Q: What does DFT (LDA) give for the (001) surface of MoGe2O6 [C2/c] (10.6 Å film) (remark: doubtful: the run may have ended in a false, metastable or unconverged electronic or spin state)?
A: The magnetic moment is 0.00 μ_B/atom.

Task: estimate the HISS result for the (110) surface of Fe2Ir [C2/m] (5.3 Å film).
Answer: magnetic moment 2.55 μ_B/atom

Q: What does DFT (PBEsol) give for the (100) Co1 Ir1 Ti6 surface [I4/mmm] (10.6 Å thin film)?
A: The magnetic moment is 0.00 μ_B/atom.

Task: estimate the DFT (PBEsol) result for Ca1 Co1 F4 [I41/a].
Answer: magnetic moment 0.50 μ_B/atom